Simulation summary

* am-HfO2 with a surface F concentration of 6.7 at./nm², surface Hf atom (bonded to 3 O and 3 F, and to O of the adsorbate; 2.5 Å below the adsorbate-free surface's top heavy atom) beside reacted acetic acid (split into C2H3O2 (on Hf) and H (on O)), 0.84 nm⁻² coverage: HSE06 ΔSCF on r²SCAN+rVV10 geometries (remark: its lab check passed, but had no case like this; one small patch, and a learned potential made the glass; the surface is metastable, as it has a lower form; other products may be lower; less sure for a transition metal in a compound) hafnium 4f7/2 core-electron binding energy shift (ΔCEBE) from the same level in the substrate 1.04 eV